Simulation summary

CrTi3Se6S2 (R-3m) / r2SCAN+rVV10 / theoretical density 4.83 g/cm³ / energy above the lowest-energy combination of other phases 50 meV/atom / E_coh per atom 4.57 eV/atom / electronic DOS g(EF) 0.37 per eV per atom